HSE06 hybrid DFT run on W2Mo2S5Se3, freestanding sheet finished: calculated band gap Eg = 2.14 eV
DFT (PBE) run on SnPbS4 [P3m1] finished: hole effective mass (harmonic mean over directions) = 0.990 mₑ